compound & system & theory & remark & result \\
\hline
CaTiO$_{3}$ (perovskite, 8 f.u. cell, 2 Sr in place of Ca, 2 Hf in place of Ti) & single SQS cell, no applied stress, Cc space group & PBEsol & not checked against measurements & lowest zone-center optical phonon (40-atom cell, no LO-TO splitting) 53 cm-1; highest zone-center optical phonon (40-atom cell, no LO-TO splitting) 823 cm-1 \\
perovskite (SrTiO$_{3}$)_8 containing 6 substitutional Pb at Sr positions & one SQS supercell relaxed to zero stress, P4mm symmetry & PBEsol & not checked against measurements & lowest zone-center optical phonon (40-atom cell, no LO-TO splitting) 53 cm-1; highest zone-center optical phonon (40-atom cell, no LO-TO splitting) 810 cm-1 \\
yttrium- and phosphorus-doped TiO$_{2}$ anatase (1 Y and 1 P in place of titanium in 16 formula units) & unstressed, most stable arrangement identified, Pm space group & PBEsol & not checked against measurements & lowest zone-center optical phonon (48-atom cell, no LO-TO splitting) 47 cm-1; highest zone-center optical phonon (48-atom cell, no LO-TO splitting) 982 cm-1 \\
BaTiO$_{3}$ (perovskite, 8 f.u. cell, 6 Sr in place of Ba, 6 Hf in place of Ti) & single SQS cell, no applied stress, Cc space group & PBEsol & not checked against measurements & lowest zone-center optical phonon (40-atom cell, no LO-TO splitting) 48 cm-1; highest zone-center optical phonon (40-atom cell, no LO-TO splitting) 822 cm-1 \\
rutile-structured TiO$_{2}$ with 1 erbium substituted for titanium and 1 interstitially incorporated hydrogen per 16 formula units & most favorable arrangement found, P1 symmetry, no external stress & PBEsol & not checked against measurements; the rutile cell can't hold a distortion that may lower it & lowest zone-center optical phonon (49-atom cell, no LO-TO splitting) 39 cm-1; highest zone-center optical phonon (49-atom cell, no LO-TO splitting) 3251 cm-1 \\
perovskite (SrZrO$_{3}$)_8 containing 1 substitutional Si at Zr positions & fully relaxed, space group R$\bar{3}$ & PBEsol & not checked against measurements & lowest zone-center optical phonon (40-atom cell, no LO-TO splitting) 53 cm-1; highest zone-center optical phonon (40-atom cell, no LO-TO splitting) 809 cm-1 \\
Zn-doped rock-salt CaO (4 Zn replacing Ca in 16 formula units) & single SQS, zero stress, space group P1 & PBEsol & not checked against measurements; functionals give different space groups & lowest zone-center optical phonon (32-atom cell, no LO-TO splitting) 62 cm-1; highest zone-center optical phonon (32-atom cell, no LO-TO splitting) 505 cm-1 \\